First-principles data

According to r2SCAN+rVV10//rev-vdW-DF2, CH$_{2}$OH* dissociation to CHOH* + H* at the (100) surface of iridium (remark: the same calculation in rev-vdW-DF2 missed its lab check; the saddle is mainly another motion than the bond's breaking) has an activation energy (E$_{a}$) relative to the adsorbed reactant state of 0.40 eV.